{"formula": "bixbyite Dy₂O₃", "xc": "the static χ⁽²⁾, static, by perturbation theory", "largest static d for like polarisations [pm/V]": 0.00, "powder-averaged static d [pm/V]": 0.00}
{"formula": "Bi1 O9 V3", "sg": "C222₁", "xc": "r²SCAN, static, by perturbation theory", "largest static d for like polarisations [pm/V]": 1.22, "powder-averaged static d [pm/V]": 0.89}
{"formula": "Li2 Se4 W1", "sg": "I-4", "xc": "r²SCAN, static, by perturbation theory", "largest static d for like polarisations [pm/V]": 32.96, "powder-averaged static d [pm/V]": 24.12}
{"formula": "Br4 Cl3 Nb3 Te1", "sg": "P3m1", "xc": "r²SCAN, static, by perturbation theory", "largest static d for like polarisations [pm/V]": 109.26, "powder-averaged static d [pm/V]": 44.57}
{"formula": "I6 Nb1 Tl1", "sg": "R3", "xc": "r²SCAN, static, by perturbation theory", "largest static d for like polarisations [pm/V]": 286.04, "powder-averaged static d [pm/V]": 197.92}
{"formula": "B3 N1 O9 Si3", "sg": "R32", "xc": "r²SCAN, static, by perturbation theory", "largest static d for like polarisations [pm/V]": 0.75, "powder-averaged static d [pm/V]": 0.51}
{"formula": "As2 O9 Si3", "sg": "P-62c", "xc": "r²SCAN, static, by perturbation theory", "largest static d for like polarisations [pm/V]": 1.09, "powder-averaged static d [pm/V]": 0.75}
{"formula": "Ga1 Ge1 Na1 Se4", "sg": "I-4", "xc": "r²SCAN, static, by perturbation theory", "largest static d for like polarisations [pm/V]": 26.44, "powder-averaged static d [pm/V]": 19.35}
{"formula": "Ga1 P1 S2 Se2", "sg": "C2", "xc": "r²SCAN, static, by perturbation theory", "largest static d for like polarisations [pm/V]": 38.77, "powder-averaged static d [pm/V]": 28.00}
{"formula": "huntite-type YGa₃(BO₃)₄", "xc": "r²SCAN, static, by perturbation theory", "largest static d for like polarisations [pm/V]": 2.04, "powder-averaged static d [pm/V]": 1.41}